Computed values

formula, space group, case, measured, theory, remark, result
orthorhombic MoTi(010) surface, "Pmmn, #59", 7.9 Å film, -, r2SCAN+rVV10, -, work function 3.57 eV
Ga5P3Sb2, Imm2, -, -, PET-OMat-S (machine-learned potential), -, ΔHf -0.26 eV per atom
monoclinic ZrSe₃, "P2₁/m, #11", -, optical gap 1.25 eV (ZrSe3 type), DD-RSH-CAM, -, calculated widest band gap in the vicinity of the Fermi level 1.254 eV; calculated gap between the highest occupied and lowest unoccupied levels 1.254 eV
monoclinic TaHf₇C₆N₂, "Cm, #8", "neutral Vac_{Hf} defect (site 7 of 7), 48-atom cell, from the pure elements", -, r2SCAN+SOC, doubtful: it includes the strain energy of another functional's geometry, E_form 7.08 eV
orthorhombic ordered GaAs₀.₅Sb₀.₅, "Pmn2₁, #31", "Si_{Ga} defect (next to 1 As and 3 Sb), 1 in 16", -, DFT-HSE06, doubtful: it includes the strain energy of another functional's geometry, substitutional energy 1.76 eV
CaMg5Pt6, Cmmm, -, -, DFT-PBEsol, -, electronic density of states near the Fermi level (within about 0.4 eV) 0.242 states/eV per atom
cubic HgBaKSb(110) surface, "F4̄3m, #216", 8.7 Å film, -, r2SCAN+rVV10, -, calculated smallest direct gap 0.716 eV
tetragonal CoIrRu, "I4mm, #107", "neutral Co_{Ru} defect, 27-atom cell", -, DFT-PBEsol, -, electronic density of states near the Fermi level (within about 0.4 eV) 1.270 states/eV per atom; spin polarization P close to the Fermi level -4.74 %; highest spin moment of any atom 1.078 Bohr magnetons